Simulation summary

Crystal & Symmetry & Functional & Result \\
\hline
WGdO$_4$I & C2/m, monoclinic & DFT (r2SCAN) & Bader partial charge averaged over Gd sites 2.21 e; Bader partial charge averaged over W sites 2.99 e; Bader partial charge averaged over O sites -1.14 e; Bader partial charge averaged over I sites -0.63 e \\
Rh$_3$Sc$_2$Ca & P4/mmm, tetragonal & DFT (r2SCAN) & Bader partial charge averaged over Ca sites 1.26 e; Bader partial charge averaged over Sc sites 1.57 e; Bader partial charge averaged over Rh sites -1.46 e \\
Hf4GaSb & P4/mcc & DFT (r2SCAN) & Bader partial charge averaged over Hf sites 0.77 e; Bader partial charge averaged over Ga sites -1.66 e; Bader partial charge averaged over Sb sites -1.42 e \\
CaLaAg3 & Cmcm & DFT (r2SCAN) & Bader partial charge averaged over Ca sites 1.33 e; Bader partial charge averaged over La sites 1.51 e; Bader partial charge averaged over Ag sites -0.94 e \\
BeLuLa$_3$S$_7$ & P6$_3$, hexagonal & DFT (r2SCAN) & Bader partial charge averaged over La sites 1.95 e; Bader partial charge averaged over Lu sites 1.86 e; Bader partial charge averaged over Be sites 1.68 e; Bader partial charge averaged over S sites -1.34 e \\
AlNS2Cl6 & P21/m & r2SCAN+rVV10 & Bader partial charge averaged over Al sites 2.46 e; Bader partial charge averaged over N sites -1.54 e; Bader partial charge averaged over S sites 1.33 e; Bader partial charge averaged over Cl sites -0.60 e \\
Sn$_2$YBa$_2$F$_{11}$ & P3$_2$, trigonal & DFT (r2SCAN) & Bader partial charge averaged over Ba sites 1.75 e; Bader partial charge averaged over Y sites 2.38 e; Bader partial charge averaged over Sn sites 1.57 e; Bader partial charge averaged over F sites -0.82 e \\
InCu$_4$Mn & P6$_3$mc, hexagonal & DFT (r2SCAN) & Bader partial charge averaged over Mn sites 0.75 e; Bader partial charge averaged over Cu sites -0.26 e; Bader partial charge averaged over In sites 0.29 e \\